Crystal	Space group	Functional	Calculated Eg [eV]
cubic GeLiPtY	#216	ωB97X	4.58